First-principles data

Formula; Space group; Method; Rigidity modulus [GPa]; Modulus of elasticity [GPa]; Poisson's ratio ν; Crystal density [g/cm³]; Bulk modulus under hydrostatic loading [GPa]; Universal anisotropy
Cu2MgSiSe2S2; C2, no. 5; r²SCAN; 29.1; 77.1; 0.33; 4.13; 73.3; 0.77
Tm2V2O7; Fd-3m; r2SCAN+U; 105; 272; 0.29; 7.55; 220; 0.14
vacancy-ordered double perovskite Rb2PdCl6; Fm-3m; r2SCAN+rVV10; 11.0; 27.9; 0.27; 3.47; 19.8; 0.43
ZrFe5; P6/mmm; r²SCAN; 85.0; 215; 0.26; 7.39; 151; 0.08
Pr5Si3; I4/mcm; r²SCAN; 32.1; 81.4; 0.27; 5.98; 56.7; 0.28
Sr2Ni9Ga; Cmmm, no. 65; r²SCAN; 57.1; 148; 0.30; 7.43; 122; 0.21
BaMoTeO5F2; P21/c, no. 14; r²SCAN; 21.0; 53.7; 0.28; 5.20; 37.3; 1.6
LaY5N6; C2/m; r²SCAN; 113; 274; 0.22; 6.02; 161; 0.00